{"compound": "HgSTeZn", "space_group": "P3m1, no. 156", "method": "LDA", "atomic volume [A^3/atom]": 25.7}
{"compound": "C₂HfNb", "space_group": "P-6m2, no. 187", "method": "MACE-MPA-0 (machine-learned potential)", "incompressibility [GPa]": 246}
{"compound": "AlAs₂GaIn₂P₂", "space_group": "Pmm2, no. 25", "system": "2:2 superlattice", "method": "GGA-PBE", "atomic volume [A^3/atom]": 24.9}
{"compound": "SSeTe₂V₂", "space_group": "P3m1, no. 156", "method": "PBE+D3(BJ)", "mass density [g/cm^3]": 6.232, "mean nearest-neighbor separation [Å]": 2.501, "unit-cell edge length a [Å]": 3.376, "c-axis length [Å]": 12.63, "mean bond length at the V site for 6-fold coordination [Å]": 2.550}